Crystal, Symmetry, Functional, Result
orthorhombic PtNa2O2F2, Pbam, HSE06, calculated least direct gap 3.04 eV
cubic ThPbO3, Pm-3m, HSE06, calculated least direct gap 1.97 eV
CsK2Lu3O6, P-3m1, HSE06, calculated least direct gap 4.39 eV; density 7.13 g/cm³; energy above competing phases 8 meV/atom
orthorhombic Ge3SiO8, Cmmm, HSE06, calculated least direct gap 4.44 eV
NaLuSe2, R-3m, HSE06, calculated least direct gap 3.92 eV
trigonal Ag2CaSrP2, P-3m1, HSE06, calculated least direct gap 0.87 eV; density 5.06 g/cm³; energy above competing phases 15 meV/atom
Ba7BrClF12, P-6, r²SCAN, calculated least direct gap 6.23 eV
orthorhombic HgCsAs, Cmcm, PBE, calculated least direct gap 0.90 eV
hexagonal LiIO3, -, HSE06, calculated least direct gap 5.33 eV
BaSiAs2, I-42d, HSE06, calculated least direct gap 1.09 eV
orthorhombic TcSe2O6, Imm2, HSE06, calculated least direct gap 2.40 eV
monoclinic NiLiF4, P21/c, r2SCAN+U, calculated least direct gap 1.49 eV
monoclinic FeCsCl4, P21/c, r2SCAN+U+rVV10, calculated least direct gap 2.12 eV
rhombohedral Mn2SeS, R3m, HSE06, calculated least direct gap 3.05 eV
Rb2CuInBr6, I4/m, HSEsol, calculated least direct gap 1.09 eV; density 4.66 g/cm³; energy above competing phases 35 meV/atom
orthorhombic PdS2, -, HSE06, calculated least direct gap 1.74 eV